Calculated properties

Formula & Symmetry & Case & Method & Remark & Result \\
\hline
PbSnS$_{2}$ (lead tin sulfide) & P2$_{1}$/c, #14 & two-dimensional structure, 2 monolayers & DFT-r2SCAN & - & electron affinity (EA) 2.91 eV \\
NiCuSn6 & R-3 & (10-10) surface, 8.9 Å film & DFT-PBEsol & doubtful: the cells may differ in a second way, such as a distortion that only some of them made, so their differences needn't come from the stated change & work function φ 4.15 eV \\
PbSn$_{4}$S$_{5}$ (lead tin sulfide) & I4, #79 & neutral sulfur vacancy defect (VS) (next to 1 Pb and 5 Sn), 30-atom host supercell & DFT-r2SCAN & doubtful: the cells may differ in a second way, such as a distortion that only some of them made, so their differences needn't come from the stated change & max. displacement of host atoms 0.564 angstrom \\
V$_{12}$IrRh$_{3}$ intermetallic & Fm-3, #202 & - & DFT-r2SCAN & - & DOS within ~0.4 eV of E$_{F}$ 0.826 states/eV per atom; energy relative to the composition-weighted average of V$_{3}$Ir and V$_{3}$Rh in their Pm-3n forms 0.218 meV per atom \\
MnPd7 & Fm-3m & neutral Pd vacancy (next to 12 Pd), 32-atom cell, Pd-rich & DFT-r2SCAN & not the ground state & E$_{f}$ 1.61 eV \\
Cs$_{2}$Zn$_{2}$STe$_{2}$ & C2/m, #12 & - & DFT-PBEsol & - & mean atomic volume 32.8 A^3/atom \\
SnGe3Se8 & C2 & I substituting for Se (site 4 of 4), 1 in 24 & DFT-HSE06 & - & theoretical widest gap in the density of states around E$_{F}$ 1.398 eV; theoretical HOMO-LUMO energy gap ΔE$_{HL}$ 0.000 eV \\
V$_{7}$Rh intermetallic & Im-3m, #229 & iron-on-rhodium substitution (Fe$_\text{Rh}$), 1 in every 4 substituted & r²SCAN+rVV10 & - & substitution energy E$_{sub}$ 1.20 eV \\
Cu2Sn3 & - & (0001) film, about 13 Å thick, with Al for the outermost Sn & DFT (LDA) & doubtful & DOS within ~0.2 eV of E$_{F}$ 0.523 states/eV per atom \\
Y$_{4}$CS$_{3}$ & I4/mmm, #139 & - & DFT-PBEsol & - & lowest Γ-point phonon frequency excluding acoustic modes (imaginary reported as negative) 97.71 1/cm \\
CrNi$_{2}$ intermetallic & I4/mmm, #139 & (001) face, slab thickness = 16.0 Å & DFT (LDA) & - & surface energy γ 3.04 J m⁻² \\
ZrFe2Sn & Fm-3m & - & B1WC & - & photon energy at which the absorption coefficient reaches 10 μm⁻¹ 1.852 eV; reflectance (589 nm) 51.95 %; RI at 589 nm 5.896; extinction coefficient at 589 nm 1.236; RI at 193 nm 1.509; extinction coefficient at 193 nm 2.563 \\
Pt$_{4}$AlGa intermetallic & Pmc2$_{1}$, #26 & - & SevenNet-l3i5 (machine-learned potential) & - & enthalpy of formation -0.66 eV/atom \\
CaAg$_{2}$Sn$_{2}$ intermetallic & Fmmm, #69 & - & DFT (LDA) & - & DOS within ~0.4 eV of E$_{F}$ 0.390 states/eV per atom \\
EuHg$_{3}$ intermetallic & P6$_{3}$/mmc, #194 & (0001) face, slab thickness = 7.6 Å & DFT-HSE06 & not the ground state & magnetic moment per atom 1.92 μB/atom \\
Cs$_{3}$KS$_{2}$ (cesium potassium sulfide) & P-4m2, #115 & neutral cesium vacancy defect (VCs) (site 1 of 3), 24-atom cell, chemical potentials of the pure elements & DFT-r2SCAN & - & E$_{f}$ 2.68 eV \\
InAlNSb(11-20) & P3m1, #156 & slab thickness = 5.8 Å & DFT-HSE06 & doubtful: this k-mesh is coarse for a metal & VBM depth below vacuum 5.06 eV \\
NiCuAl2 & Fm-3m & (110) surface, 8.2 Å film & DFT-PBEsol & doubtful & DOS within ~0.2 eV of E$_{F}$ 0.369 states/eV per atom \\
Ga$_{3}$Al$_{2}$PSb$_{4}$ & R3m, #160 & - & SevenNet-l3i5 (machine-learned potential) & - & elastic modulus C$_{44}$ 18.57 GPa; VRH Poisson's ratio 0.311; theoretical Vickers hardness (H$_{v}$, empirical model) 2.994 GPa; longitudinal sound speed in the polycrystalline material 3.943 km s⁻¹; speed of sound (shear waves, polycrystal) 2.063 km s⁻¹; Debye characteristic temperature from elastic data 226.7 K \\
Sc$_{2}$Bi$_{2}$Sb$_{2}$Te$_{9}$ & - & neutral antimony-on-scandium antisite defect (SbSc) (site 1 of 2) in a sheet, 30-atom cell, chemical potentials of the pure elements & r²SCAN+rVV10+SOC & doubtful: it includes the strain energy of another functional's geometry & E$_{f}$ 3.32 eV \\
Ti$_{4}$VAl$_{2}$C$_{3}$ (titanium vanadium aluminum carbide) & R-3m, #166 & boron-on-carbon substitution (B$_\text{C}$) (next to 3 Ti and 3 V), 1 in every 12 substituted & r²SCAN+D3(BJ)-ATM & - & DOS within ~0.4 eV of E$_{F}$ 0.363 states/eV per atom \\
Zr3S2Se3Te & Cm & - & DFT (LDA) & - & DOS within ~0.2 eV of E$_{F}$ 0.122 states/eV per atom \\
silver antimony sulfide(001) & P2/c, #13 & slab thickness = 10.8 Å & DFT (LDA) & doubtful: it includes the strain energy of another functional's geometry & surface energy γ 0.40 J m⁻² \\
Mn$_{2}$IrRhCo$_{2}$Al$_{2}$ & P-4m2, #115 & indium-on-iridium substitution (InIr), 1 in every 4 substituted & PET-OMat-S (machine-learned potential) & - & substitution energy E$_{sub}$ 2.29 eV \\